A freestanding sheet of HfS₃Se₃Sn₂ in No. 146 (1-layer-thick film) was studied in DFT-LDA, where its calculated band gap equals 0.37 eV.